Computed values

Task: estimate the r2SCAN+rVV10 result for atomic fluorine on the bare Rh(111) surface (θ = 1.01 nm⁻²).
Answer: shortest bond from adsorbate F to surface Rh 2.21 Å